First-principles data

Sr2CuVO6 (No. 225)
functional: r2SCAN meta-GGA
shear modulus of elasticity: 96 GPa
modulus of elasticity in tension: 242 GPa